Calculated properties

| Crystal | Symmetry | Case | Method | Remark | Result |
|---|---|---|---|---|---|
| (001)-oriented NbW₆Mo₅ surface | Immm | 20.1 Å thick | PBEsol | - | work function 4.73 eV |
| Sr2Cu4GeAs3 | P-4m2 | neutral Sr vacancy, 30-atom cell, from the pure elements | HSE06 | doubtful: it includes the strain energy of another functional's geometry | defect formation energy 4.00 eV |